DFT results

Ac<sub>2</sub>NiMnO<sub>6</sub> [P-3m1]
functional: r²SCAN+U fit to orders, mean field
mean-field Curie temperature by the fit to orders: 462 K